GGA-PBEsol gives Sc2NbSbO8 in Cmmm a hole mass (harmonic mean over directions) of 1.880 m_e, a shear modulus (Hill average) of 91.41 GPa, a Young's modulus (Hill average) of 236.8 GPa, a Poisson's ratio (Hill average) of 0.295 and a longitudinal speed of sound in a polycrystal of 7.892 km/s.
r²SCAN predicts that MgNa2SnS4 in I-4 (fixed MgNa2SnSe4 cell) has a hole mass (harmonic mean over directions) of 0.912 m_e, a shear modulus (Hill average) of 11.24 GPa, a Young's modulus (Hill average) of 27.34 GPa, an elastic constant C11 of 38.04 GPa and an elastic constant C12 of 3.65 GPa.
SCAN+rVV10 gives SrCdCr2O8 in I-4m2 (remark: doubtful) a hole mass (harmonic mean over directions) of 5.485 m_e.
r²SCAN+rVV10 predicts that Ta4Os2NiPdSn4 in I-4 ((001) biaxial strain, ε = +3%) (remark: doubtful) has a hole mass (harmonic mean over directions) of 0.463 m_e.
N12 gives BiAs7S12 in Pm (remark: doubtful) a hole mass (harmonic mean over directions) of 1.775 m_e.
vdW-DF-C09 predicts that Rb2PdH6 in Fm-3m (remark: doubtful) has a hole mass (harmonic mean over directions) of 4.629 m_e.
vdW-DF-cx predicts that Ba3Mo2O9 in R-3m (remark: doubtful) has a hole mass (harmonic mean over directions) of 2.223 m_e.
r²SCAN+D3(BJ) gives AsS2 in C2/m a hole mass (harmonic mean over directions) of 0.312 m_e.
PBEsol+D3 predicts that ilmenite-type ZnSiO3 in R-3 (+2% biaxial strain in the (10-10) plane) has a hole mass (harmonic mean over directions) of 1.557 m_e.
rVV10 predicts that YBrClI in P-1 (under uniaxial strain of -1% in the [010] direction) (remark: doubtful) has a hole mass (harmonic mean over directions) of 0.744 m_e.
r²SCAN+D3(BJ) predicts that InGaO3 in Cmc2_1 ((010) biaxial strain, ε = +1%) has a hole mass (harmonic mean over directions) of 1.478 m_e, an energy relative to the unstrained cell of 1.807 meV/atom and a mean in-plane stress, positive in tension of 2.500 GPa.
MN15-L predicts that CsRbK2Sr4Bi4 in I4mm ((001) biaxial strain, ε = +1.6%) has a hole mass (harmonic mean over directions) of 0.747 m_e and a median energy of the optical transitions of 2.558 eV.
r²SCAN gives Mo4Te7Se in Cm a hole mass (harmonic mean over directions) of 1.579 m_e.
optPBE-vdW gives CrBrI2 in Amm2 (remark: not the ground state; doubtful) a hole mass (harmonic mean over directions) of 2.736 m_e.
rev-vdW-DF2 gives WMo3S6Se2 in Imm2 (external pressure of 1 GPa) a hole mass (harmonic mean over directions) of 0.769 m_e.
rMS-RPBEl predicts that cadmium zirconate in R-3 (remark: doubtful) has a hole mass (harmonic mean over directions) of 1.722 m_e.
r²SCAN predicts that BAlN2 in Pca2_1 ((001) biaxial strain, ε = -3%) has a hole mass (harmonic mean over directions) of 0.740 m_e, an energy relative to the unstrained cell of 30.95 meV/atom and a mean in-plane stress, positive in tension of -21.68 GPa.
SCAN+rVV10 gives CuAl3P2S2 in P-4m2 a hole mass (harmonic mean over directions) of 0.785 m_e.
GGA-PBEsol gives Zn2Si2AsP2Sb in P1 a hole mass (harmonic mean over directions) of 0.184 m_e.
mBJ predicts that Sr3Bi2O8 in R-3m (remark: doubtful) has a hole mass (harmonic mean over directions) of 1.496 m_e.
LDA predicts that RbTlSc2S4 in P-6m2 has a hole mass (harmonic mean over directions) of 0.572 m_e.
HSE06+D3(BJ) gives C32H22Br2O2 in P-1 (at 2 GPa) (remark: doubtful) a hole mass (harmonic mean over directions) of 1.056 m_e.
GGA-PBEsol gives SrCaPt2O6 in C2/m a hole mass (harmonic mean over directions) of 1.999 m_e, a shear modulus (Hill average) of 72.56 GPa, a Young's modulus (Hill average) of 189.2 GPa, a Poisson's ratio (Hill average) of 0.304 and a longitudinal speed of sound in a polycrystal of 5.456 km/s.
GGA-PBEsol predicts that AgAlS2 in P3m1 has a hole mass (harmonic mean over directions) of 0.690 m_e.
r²SCAN predicts that Ca4Mg2As2BiSb in Cm (under uniaxial strain of +0.5% in the [001] direction) has a hole mass (harmonic mean over directions) of 0.465 m_e.
TM predicts that HfAl2F8 in C2/m ((010) biaxial strain, ε = -1%) has a hole mass (harmonic mean over directions) of 1.969 m_e.
r²SCAN predicts that CdHg2S2Se in Cmc21 (remark: doubtful: the gap is so narrow that the bands may be inverted) has a hole mass (harmonic mean over directions) of 0.115 m_e.
PBEsol+D3 predicts that C16H14IN3S2 in P1 (external pressure of 4.5 GPa) (remark: doubtful) has a hole mass (harmonic mean over directions) of 5.744 m_e.
LDA predicts that KTaN2 in Fd-3m (remark: doubtful) has a hole mass (harmonic mean over directions) of 0.497 m_e.
LAK gives Ba3ZrTi2O9 in Amm2 (+1% biaxial strain in (001), no Poisson relaxation) (remark: doubtful) a hole mass (harmonic mean over directions) of 1.465 m_e.
rSCAN predicts that CdSc2O4 in P-42m has a hole mass (harmonic mean over directions) of 1.929 m_e.
SCAN+rVV10 gives MgAgAs-type TiPtGe (under +2.4% shear between [001] and [110]) a hole mass (harmonic mean over directions) of 0.606 m_e, an energy relative to the unstrained cell of 2.492 meV/atom and a shear stress of 2.021 GPa.